a free-standing (101) film of 8 cation layers cut from polar orthorhombic (Pca21) Hf0.5Zr0.5O2, polar axis c, Hf and Zr in alternate planes, 1×2 cell, with 1 × (F⁻ added on the positive face and O replaced by F on the negative face) per 74 Å² cell | r²SCAN+rVV10 (remark: not checked against measurements) | avg. bond length (cation layer no. 1 from the +P surface) 2.071 Å | avg. bond length (cation layer no. 2 from the +P surface) 2.125 Å | avg. bond length (cation layer no. 3 from the +P surface) 2.136 Å | avg. bond length (cation layer no. 4 from the +P surface) 2.136 Å | avg. bond length (cation layer no. 5 from the +P surface) 2.134 Å | avg. bond length (cation layer no. 6 from the +P surface) 2.138 Å
freestanding (011)-oriented ZrO<sub>2</sub> thin film 8 cation layers thick, cut from the ferroelectric orthorhombic Pca2_1 phase, polar axis c, 1×2 cell, with 1 × (OH⁻ added on the positive face and H⁺ added on the negative face) per 76 Å² cell | r²SCAN+rVV10 (remark: not checked against measurements) | avg. bond length (cation layer no. 1 from the +P surface) 2.108 Å | avg. bond length (cation layer no. 2 from the +P surface) 2.150 Å | avg. bond length (cation layer no. 3 from the +P surface) 2.126 Å | avg. bond length (cation layer no. 4 from the +P surface) 2.138 Å | avg. bond length (cation layer no. 5 from the +P surface) 2.129 Å | avg. bond length (cation layer no. 6 from the +P surface) 2.137 Å
a free-standing (010) film of 3 cation layers cut from monoclinic (P21/c) HfO2, bare | r²SCAN+rVV10 (remark: not checked against measurements; it may have no barrier to the lower form; only metastable) | average bond length in cation layer 1 from the surface (averaged over both surfaces) 2.058 Å | average bond length in cation layer 2 from the surface (averaged over both surfaces) 2.125 Å
3-cation-layer brookite TiO<sub>2</sub>(111) slab in vacuum, indexed on a 9.2 × 5.4 × 5.1 Å cell, bare | r²SCAN+rVV10 (remark: not checked against measurements) | average bond length in cation layer 1 from the surface (averaged over both surfaces) 1.898 Å | average bond length in cation layer 2 from the surface (averaged over both surfaces) 1.936 Å
free-standing (0001) film of 4 cation layers cut from hexagonal (P-3m1) La2O3, indexed on a 3.9 × 3.9 × 6.1 Å cell, bare | r²SCAN+rVV10 (remark: not checked against measurements) | average bond length in cation layer 1 from the surface (averaged over both surfaces) 2.438 Å | average bond length in cation layer 2 from the surface (averaged over both surfaces) 2.451 Å
free-standing rutile (P42/mnm) SnO<sub>2</sub>(100) slab with 6 cation layers, at +2% biaxial strain, bare | r²SCAN+rVV10 (remark: not checked against measurements) | average bond length in cation layer 1 from the surface (averaged over both surfaces) 2.058 Å | average bond length in cation layer 2 from the surface (averaged over both surfaces) 2.072 Å | average bond length in cation layer 3 from the surface (averaged over both surfaces) 2.074 Å
free-standing rutile (P42/mnm) GeO<sub>2</sub>(001) slab with 13 cation layers, bare | r²SCAN+rVV10 (remark: not checked against measurements) | average bond length in cation layer 1 from the surface (averaged over both surfaces) 1.792 Å | average bond length in cation layer 2 from the surface (averaged over both surfaces) 1.934 Å | average bond length in cation layer 3 from the surface (averaged over both surfaces) 1.887 Å | average bond length in cation layer 4 from the surface (averaged over both surfaces) 1.894 Å | average bond length in cation layer 5 from the surface (averaged over both surfaces) 1.885 Å | average bond length in cation layer 6 from the surface (averaged over both surfaces) 1.890 Å
free-standing α-Al<sub>2</sub>O<sub>3</sub> in the corundum structure (R-3c, (0001) slab, thickness = 8 cation layers), indexed on a 4.8 × 4.8 × 13.0 Å cell, with 1 NH3 taken up on each face per 20 Å² cell | r²SCAN+rVV10 (remark: not checked against measurements) | average bond length in cation layer 1 from the surface (averaged over both surfaces) 1.817 Å | average bond length in cation layer 2 from the surface (averaged over both surfaces) 1.903 Å | average bond length in cation layer 3 from the surface (averaged over both surfaces) 1.901 Å | average bond length in cation layer 4 from the surface (averaged over both surfaces) 1.898 Å